DFT results

Calculations on CH₂CHCHC adsorbed on the Mo(110) surface with rev-vdW-DF2 yield an adsorbate net charge from Bader charge analysis of -1.54 e, a ΔΦ upon adsorption (1 adsorbate per 1.12 nm²) of -0.43 eV and a highest harmonic wavenumber of the adsorbate of 3033 1/cm.
With r2SCAN+rVV10, we obtain for HBr on Ru(0001) precovered with 0.25 ML O in hcp sites, (2×2) cell (molecularly adsorbed at 0.99 per nm²) (remark: at best metastable, as a reacted form is lower in r2SCAN+rVV10) a Q_Bader(adsorbate), net of 0.11 e and a change in surface work function due to the adsorbate of -0.44 eV.
With r2SCAN+rVV10, we obtain for α-cristobalite SiO₂(101) (4.9 single silanols per nm²) with adsorbed SiH₄ (molecularly adsorbed at 0.61 per nm²) a Q_Bader(adsorbate), net of 0.01 e and a change in vacuum level on adsorption of 0.01 eV.
Calculations on acetylacetone (enol) adsorbed on bare Ir(111) (coverage 0.98 per nm², intact) with r2SCAN+rVV10 yield a Q_Bader(adsorbate), net of -0.43 e and a change in surface work function due to the adsorbate of -1.02 eV.